DFT results

TM predicts that an As atom occupying a S lattice site (site 3 of 3) in monoclinic Ag2GaS3 in Cc (1 in 24) has a DOS within ~0.4 eV of E_F of 0.536 states/eV per atom.